{"formula": "Cr3Si-type AlMo3", "case": "Bi_Mo, sublattice concentration 1/24", "xc": "HSE06", "electronic density of states near the Fermi level (within about 0.4 eV) [states/eV per atom]": 0.401}